the gas-phase dissociative ionization e⁻ + CFClI2 → CFClI⁺ + I + 2 e⁻ was studied in CCSD(T)//ωB97X-D3(BJ), where its E<sub>th</sub> (thermochemical, 0 K) equals 9.70 eV.
Within B2GP-PLYP-D3(BJ)//ωB97X-D3(BJ), the gas-phase dissociative electron attachment e⁻ + GaMe2(tBu) → GaMe(tBu)⁻ + CH3 (remark: not checked against measurements) is found to have an E<sub>th</sub> (thermochemical, 0 K) of 2.06 eV.
a polar o-phase (Pca21) Hf<sub>0.5</sub>Zr<sub>0.5</sub>O<sub>2</sub> (001) film with 6 layers of metal ions and vacuum on both sides (polar axis c, Hf and Zr in alternate planes, 1×2 cell, with 2 × (OH⁻ added on the positive face and H⁺ added on the negative face), doped with 2 La for Hf and 1 O vacancy per 53 Å² cell, dopants in the outermost cation layer at the polarization's negative face) was studied in r2SCAN+rVV10 (remark: not checked against measurements; sensitive to the arrangement of H), where its doping-induced change in the vacuum level difference (positive polar surface minus negative polar surface) equals 0.34 eV.
the gas-phase reaction Co(EtCp)2 + HF → Co(EtCp)F + EtCpH was studied in PBE0-D3(BJ) (remark: not checked against measurements; a ground state's spin is unsure; the products need a change of spin; the barrier from the reactants' complex may be much higher), where its ΔH‡ (298 K), one step, relative to separated reactants equals 72.9 kJ mol⁻¹ and its entropy of the transition state relative to the separated reactants at 298 K and 1 bar, single step equals -131 J/(mol K).
Within transition-state theory on optB88-vdW//r2SCAN+rVV10, bis(cyclopentadienyl)dimethylhafnium adsorbed on a full inhibitor layer of butanethiol (bound by BuSH + OH* → C4H9S* + H2O; 3.3 per nm²), less one molecule per cell, on a-HfO<sub>2</sub> (6.7 OH/nm²) (lateral cell area 1.19 nm², under 10 Pa of gas) (remark: not checked against measurements; one patch of a glass that a learned potential made; with estimated vibrations) is found to have a log10 θ<sub>eq</sub> of the intact molecule at 250 °C, neglecting reactions of -4.8.
Al(CH<sub>3</sub>)<sub>3</sub> + CH<sub>3</sub>OH → Al(CH<sub>3</sub>O)(CH<sub>3</sub>)<sub>2</sub> + CH<sub>4</sub> (gas-phase protonolysis) was studied in transition-state theory with Eckart tunneling on CCSD(T)//ωB97X-D3(BJ) (remark: the same calculation in ωB97M-V missed its lab check on rates; overstated, as the saddle lies below the reactants), where its log10 of the bimolecular rate constant in cm³/(molecule·s) at 100 °C (high-pressure limit) equals -12.0, its log10 of the bimolecular rate constant in cm³/(molecule·s) at 200 °C (high-pressure limit) equals -12.4, its log10 of the bimolecular rate constant in cm³/(molecule·s) at 300 °C (high-pressure limit) equals -12.6 and its log10 of the bimolecular rate constant in cm³/(molecule·s) at 400 °C (high-pressure limit) equals -12.7.
anti-CdI2-type OTi<sub>2</sub> (crystal structure from r2SCAN) was studied in r2SCAN meta-GGA, where its Sharvin conductance per unit area through the (0001) plane equals 0.589 ×10¹⁵ S/m², its Sharvin conductance per unit area through the (10-10) plane equals 0.401 ×10¹⁵ S/m², its Sharvin conductance per unit area through the (11-20) plane equals 0.390 ×10¹⁵ S/m² and its Sharvin conductance per unit area through the (10-11) plane equals 0.435 ×10¹⁵ S/m².
the (110)-oriented all-bcc Mo/Ta/Mo sandwich with a spacer of 2 Ta monolayers (layers bottom-up, max. strain 3.1%, close-packed directions parallel) was studied in PBEsol + Landauer transport (remark: the same calculation in r2SCAN missed its lab check on sharp joins of pure metals; an idealized interface), where its RA equals 0.714 fΩ m², its electron reflection coefficient R (mean) equals 45.6 % and its Landauer conductance per unit area equals 0.6396 ×10¹⁵ S/m².
Within r2SCAN+rVV10 on rescaled rev-vdW-DF2 geometries, one Zn atom filling a monovacancy 4.2 Å beneath the Ru(0001) surface (remark: the same calculation in rev-vdW-DF2 missed its lab check on pure metals) is found to have a substitution energy of Zn for Ru relative to bulk Zn and bulk Ru of 0.41 eV.
Within r2SCAN on r2SCAN+rVV10 geometries, a surface Y atom (bonded to 5 O, and to N of the adsorbate; 1.1 Å below the adsorbate-free surface's top heavy atom) beside the adsorbed product of the step OH* + aniline → NHPh* + H2O on hydroxylated bixbyite Y2O3(111), with 3.1 bridging OH per nm² (coverage 0.52 per nm²) (remark: the product may have lower forms) is found to have a Bader charge on Y in the ground state of 2.21 e and a Bader charge of Y with the core hole (hole charge included) of 2.52 e.
Within r2SCAN+rVV10, GaN (wurtzite), La content 8.33% of cation sites ((0001) film, equibiaxial strain +1%, one SQS realization, cell contents Ga<sub>44</sub>La<sub>4</sub>N<sub>48</sub>) (remark: this method missed its lab check) is found to have an ε<sub>∞</sub> perpendicular to c of 5.90 and a high-frequency dielectric constant parallel to the c axis of 5.95.
Within rev-vdW-DF2 with HSE06 band edges, the point defect F<sub>i</sub> in rhombohedral BaO<sub>3</sub>Ti (chemical potentials referenced to the elemental phases) (remark: a lower state may be missing; not checked against measurements) is found to have a formation energy with the Fermi level at midgap of -0.45 eV and a most stable charge state with the Fermi level at midgap of 1 e.